Crystal & Symmetry & Case & Method & Result \\
\hline
AlN2STi4 & P-6m2 & - & DFT-PBEsol & frequency of the lowest Γ-point optical mode (negative values denote imaginary frequencies) 129.4 cm⁻¹; ρ_ab (phonon-limited, 300 K) 23.66 uOhm cm; 300 K lattice-scattering resistivity along c 56.26 uOhm cm; λ_e-ph 0.413; conduction-electron mean free path at room temperature 5.252 nm \\
Pd2Ti & I4/mmm & - & PET-OMAD-S (machine-learned potential) & frequency of the lowest Γ-point optical mode (negative values denote imaginary frequencies) 141.4 cm⁻¹ \\
Cd2Mg4Se5Te & P1 & uniaxial strain ε = -2% along [001] & DFT-PBEsol & frequency of the lowest Γ-point optical mode (negative values denote imaginary frequencies) 37.12 cm⁻¹; ⟨ε_∞⟩ 5.703; orientationally averaged refractive index in the long-wavelength limit 2.388 \\
Ca2MgN2 & C2/m & (001) biaxial strain, ε = -0.5% & DFT-HSE06 & frequency of the lowest Γ-point optical mode (negative values denote imaginary frequencies) 144.2 cm⁻¹ \\